Simulation summary

When the Ru_Al-N_i pair in aluminum (Fm-3m, cubic) (supercell size: 108 sites) is calculated with PBEsol on rescaled r²SCAN geometries (remark: not checked against measurements; takes r2SCAN's k-mesh correction, which is too large for this functional; may not be converged with the k-mesh), the binding energy of the lowest-energy configuration found (positive = attractive) is 0.084 eV.